HISS run on diamond-cubic germanium, point defect S_Ge, spin-polarized, total moment 0 μB at charge state +2 and 1 μB at charge state +1 (remark: such values missed their lab check) finished: vertical emission energy for radiative electron capture at charge state +2 = 0.54 eV, E_opt (vertical), electron photoionization to the conduction band from charge +1 = 0.59 eV, vertical emission energy for radiative hole capture at charge state +1 = 0.47 eV, vertical valence-band-to-defect transition energy, initial charge +2 = 0.53 eV
ωB97X-D3(BJ) run on transition structure for the gas-phase conversion of CH3CH2SH and Si(O)(OSiH3)3 into CH2CH2SH and Si(OH)(OSiH3)3, doublet path; second reactant: a molecular model of a non-bridging oxygen, which is an Si-O radical; surface modeled: silica finished: C···H separation in the bond undergoing cleavage = 1.17 Å, breaking-bond C-H MBO = 0.80, length of the forming O–H bond = 1.47 Å, Mayer bond order (MBO) of the O–H bond being formed = 0.20
PBE0-D3(BJ)//ωB97X-D3(BJ) run on the product complex of the gas-phase abstraction Pt(CH3)2(cod) + OH → Pt(CH2)(CH3)(cod) + H2O, doublet; cod: 1,5-cyclooctadiene (remark: not checked against measurements) finished: enthalpy relative to the separated reactants at 298 K = -112.2 kJ/mol
r2SCAN meta-GGA run on C (carbon) (Fd-3m), point defect Mg_i, charge state +2 finished: Mg self-force constant (same in all directions) = 58.9 eV/Å²